Simulation summary

crystal & space group & system & theory & remark & result & experimental value \\
\hline
RbF5 & I4_1/amd & - & r2SCAN+D3(BJ) & - & hole mass (harmonic mean over directions) 0.548 m_e & - \\
Hf2ZrPbO8 & P-42m & - & mBEEF & - & hole mass (harmonic mean over directions) 1.673 m_e; median energy of the optical transitions 8.312 eV & - \\
C8H6S2 & P21/c & +1.5% uniaxial strain along [001], other dimensions held & PBEsol+D3(BJ) & - & hole mass (harmonic mean over directions) 5.342 m_e & - \\
C12H9NOS2 & P2_1/c & at a pressure of 1 GPa & SCAN+rVV10 & - & hole mass (harmonic mean over directions) 1.613 m_e & - \\
C10H6Se2 & P-1 & at a pressure of 1.5 GPa & rVV10 & - & hole mass (harmonic mean over directions) 1.582 m_e & - \\
C24H14N2O2Se2 & P2_1/c & - & HSEsol & doubtful & hole mass (harmonic mean over directions) 4.204 m_e & - \\
HfS3 & P2_1/m & ε_[100] = +1.5%, uniaxial & rev-vdW-DF2 & - & hole mass (harmonic mean over directions) 0.647 m_e; energy relative to the unstrained cell 1.401 meV/atom; uniaxial stress, positive in tension 1.565 GPa & - \\
rock-salt CsF & Fm-3m & - & r2SCAN & - & hole mass (harmonic mean over directions) 1.965 m_e & - \\
YBO2Se & Cmc2_1 & ε_[010] = -1.2%, uniaxial & SG4 & doubtful & hole mass (harmonic mean over directions) 0.681 m_e & - \\
La6BiSbO6 & Cm & - & PBEsol & - & hole mass (harmonic mean over directions) 0.303 m_e & - \\
Ag2GaBiGeO6 & C2 & - & r2SCAN & - & hole mass (harmonic mean over directions) 1.780 m_e; median energy of the optical transitions 6.459 eV & - \\
NaIn2I3 & Immm & - & LDA & - & hole mass (harmonic mean over directions) 0.382 m_e & - \\
Ga2Si4O11 & P-1 & on the lattice of Al2Si4O11 & rev-vdW-DF2 & doubtful & hole mass (harmonic mean over directions) 5.023 m_e & - \\
As2S7 & P-1 & - & SG4 & - & hole mass (harmonic mean over directions) 1.171 m_e & - \\
Ba2YNbO6 & Fm-3m & +0.5% uniaxial strain along [111] & LDA & doubtful & hole mass (harmonic mean over directions) 1.375 m_e & - \\
GaSCl & Amm2 & (001)-plane biaxial strain: -0.75% & r2SCAN+D3(BJ) & - & hole mass (harmonic mean over directions) 1.586 m_e; energy relative to the unstrained cell 0.930 meV/atom; mean in-plane stress, positive in tension -0.594 GPa & - \\
CH4N2Se & Pmc21 & +3.6% shear strain between [100] and [001] & r2SCAN+D3(BJ) & - & hole mass (harmonic mean over directions) 1.119 m_e; energy relative to the unstrained cell 0.060 meV/atom; shear stress 0.040 GPa & - \\
NaBaTiBiO6 & F-43m & (001)-plane biaxial strain: -0.5% & SCAN+rVV10 & doubtful & hole mass (harmonic mean over directions) 1.313 m_e & - \\
SrO2 & C2/c & +2.25% shear strain between [010] and [001] & vdW-DF-cx & doubtful: the differences between the cells may be largely numerical noise or rounding & hole mass (harmonic mean over directions) 1.716 m_e & - \\
CdSnMg2Te4 & I-4 & - & PBEsol & - & hole mass (harmonic mean over directions) 0.550 m_e; median energy of the optical transitions 3.804 eV & - \\
TiO2 & P6_3/mmc & - & optB88-vdW & doubtful & hole mass (harmonic mean over directions) 1.420 m_e & TiO2 (anatase, I41/amd): hole mass 0.8 m_e \\
Tl2PbZn2S4 & C2/m & - & r2SCAN & - & hole mass (harmonic mean over directions) 0.685 m_e & - \\
MgCu2I4 & I-42m & - & r2SCAN & - & hole mass (harmonic mean over directions) 0.866 m_e; shear modulus (Hill average) 10.59 GPa; Young's modulus (Hill average) 27.37 GPa; elastic constant C11 31.48 GPa; elastic constant C12 19.05 GPa & - \\
C3H5AuClN & P2_1/m & at a pressure of 2 GPa & rVV10 & doubtful: two programs disagree under rVV10 & hole mass (harmonic mean over directions) 2.940 m_e & - \\